crystal & symmetry & system & functional & bulk modulus [GPa] \\
\hline
Cs3KAg2As2 & Pm & on the lattice of Cs3KAg2P2 & PET-MAD-S 1.6+D3(BJ) (machine-learned potential) & 27 \\
monoclinic As$_{3}$N$_{5}$ & C2/c & - & DFT (PBEsol) & 86 \\